Computed values

## pyrite-type palladium diselenide
LDA results
electronic density of states near the Fermi level (within about 0.4 eV): 0.561 states/eV per atom